{"formula": "Co(0001)/Al2SiO5(001) interface", "xc": "r2SCAN+rVV10", "interface spacing [Å]": 1.72}
{"formula": "Ti3Ga on β-Ga2O3(100)", "xc": "r2SCAN meta-GGA", "energy per unit interface area [J m-2]": -2.68}
{"formula": "Ca0.5Pb0.5HfO3/LaScO3 on Ca0.5Pb0.5HfO3(001)", "xc": "a dielectric-dependent hybrid + spin-orbit coupling", "VBO (Ca0.5Pb0.5HfO3 relative to LaScO3) [eV]": 1.027, "calculated energy gap of Ca0.5Pb0.5HfO3 [eV]": 4.387, "calculated energy gap of LaScO3 [eV]": 6.171}
{"formula": "Fm-3m Co2MnSi(110) on Pn-3m SiC2N4(110)", "xc": "r2SCAN+rVV10", "remark": "this method failed a lab check: work of separation", "ideal work of separation [J m-2]": 0.42}
{"formula": "c-BN(001) covered by RuGa", "xc": "r2SCAN with HSE06 band edges", "remark": "this method failed its lab check", "Ec − EF at the interface [eV]": 3.54, "EF − Ev at the interface [eV]": 2.24}
{"formula": "Ca(111) on Al-ended V2AlC(0001) (211 MAX structure)", "xc": "r2SCAN+rVV10", "ideal work of separation [J m-2]": 1.79, "interfacial work of adhesion (bounded above by 2γ of the metal) [J m-2]": 1.12, "equilibrium contact angle [degrees]": 0, "interface spacing [Å]": 2.58}
{"formula": "substitutional B on the Si site at the C54-TiSi2(010)/Si(001) interface", "case": "0.67 × 10¹⁴ atoms per square centimeter", "xc": "r2SCAN meta-GGA", "remark": "another sort of site lies lower; an idealized interface; this method failed its lab check", "change in the conduction-band Schottky barrier with dopant segregation (doped − undoped) [eV]": 0.11}
{"formula": "film of tetragonal CoSn2(101) on cubic NbRuSb(110)", "xc": "r2SCAN+rVV10", "minimum distance across the interface d_min [Å]": 2.51, "interface dipole potential [eV]": 0.59}